AlIn2AsN2 in Cm was studied in PBE, where its volume equals 17.5 Å³ per atom.
HfZrGeTiO8 in I-4 was studied in MACE-MPA-0+D3(BJ) (machine-learned potential), where its formation energy equals -3.06 eV per atom.
The (10-10) surface of ordered Mg0.5Zn0.5Se in P63mc (10.6 Å thick film) was studied in HSE06, where its electron affinity equals 4.18 eV.
Pt substituting for Ni in NiSi in Pmmn (1 in 16) was studied in LDA, where its density of states within about 0.4 eV of the Fermi level equals 0.276 states/eV per atom.